compound, space group, theory, remark, energy of mixing from WPt8 and WPd8 in the I4/mmm structure [meV/atom]
WPd2Pt6, "Immm, No. 71", mBEEF, doubtful: it includes the strain energy of another functional's geometry, -11.89